We ran LDA (VWN) on α-SnSe [Pnma] and found that its average electron effective mass is 0.20 m_e.
When monoclinic NbTaY2N4O2 [Pm] is calculated with GGA-PBEsol, the average electron effective mass is 1.06 m_e.
We ran optPBE-vdW on tetragonal CO2 [P42/mnm] and found that its average electron effective mass is 0.73 m_e.
We ran GGA-PBEsol on triclinic TeSe3O [P1] and found that its average electron effective mass is 0.78 m_e.